Computed values

Q: What does r2SCAN give for Zn₂Sc₆CO (space group Fm-3m)?
A: The wavelength (dip in reflectance) is 400 nm and the reflectance (dip in reflectance) is 39 %.

Task: estimate the r2SCAN result for GaAu₄Ca₅ (space group P4/mmm).
Answer: formation energy -0.75 eV/atom